The reaction O-H* + (O)2Ta(NMe2)3* → (O)3Ta(NMe2)2* + HNMe2 (later ligand exchange; following O-H* + Ta(NMe2)5 → O-Ta(NMe2)4* + HNMe2 and then O-H* + O-Ta(NMe2)4* → (O)2Ta(NMe2)3* + HNMe2; the grafted Ta is bonded to two O of the surface) on OH-terminated amorphous SiO2 (4.1 OH nm⁻²) (slab area 1.45 nm² per cell) was studied in r2SCAN+rVV10 (remark: one patch of a glass that a learned potential made), where its length of the new Ta-O bond in the product equals 2.05 Å.